Simulation summary

According to MACE-MPA-0 (machine-learned potential), CaNiGa6 (space group P4/mmm) has a stiffness matrix element C44 of 29.39 GPa, a VRH Poisson's ratio of 0.283, an isotropic aggregate VP of 4.144 km s⁻¹, a transverse elastic wave velocity in the polycrystal of 2.281 km s⁻¹ and a Debye temperature from elastic wave velocities of 286.3 K.

According to PET-OMat-S (machine-learned potential), HfTaCSb (space group P-6m2) has a stiffness matrix element C44 of 96.79 GPa, a VRH Poisson's ratio of 0.295, an isotropic aggregate VP of 4.573 km s⁻¹, a transverse elastic wave velocity in the polycrystal of 2.468 km s⁻¹ and a Debye temperature from elastic wave velocities of 321.0 K.

According to PET-OMAD-S (machine-learned potential), HfIrCuSn (space group I-4m2) (remark: doubtful: the cell is unstable against strain in DFT) has a stiffness matrix element C44 of 68.56 GPa, a VRH Poisson's ratio of 0.437, an isotropic aggregate VP of 3.758 km s⁻¹, a transverse elastic wave velocity in the polycrystal of 1.253 km s⁻¹ and a Debye temperature from elastic wave velocities of 166.9 K.

According to GGA-PBEsol, In2GaAsSb2 (space group P-4m2) has a stiffness matrix element C44 of 31.52 GPa, a VRH Poisson's ratio of 0.287, a HV (empirical estimate) of 3.686 GPa, an isotropic aggregate VP of 3.814 km s⁻¹, a transverse elastic wave velocity in the polycrystal of 2.083 km s⁻¹ and a Debye temperature from elastic wave velocities of 221.6 K.